{"formula": "Hf4CN3", "sg": "P4/mmm", "case": "(1 1 0) surface, 9.1 Å thin film", "xc": "r2SCAN+D3(BJ)+SOC", "remark": "doubtful: it includes the strain energy of another functional's geometry", "E_surf [J/m2]": 2.0}
{"formula": "LiSb3O4Cl2", "sg": "Amm2", "case": "(1 1 0) surface, 7.5 Å thin film", "xc": "r2SCAN+rVV10", "E_surf [J/m2]": 0.5}
{"formula": "CrMnAl2", "sg": "P4mm", "case": "(110) surface, 8.2 Å film", "xc": "r2SCAN+rVV10", "E_surf [J/m2]": 2.2}
{"formula": "V2W", "sg": "P63/mmc", "case": "(10-10) surface, 4.2 Å film", "xc": "MACE-MPA-0 (machine-learned potential)", "E_surf [J/m2]": 2.6}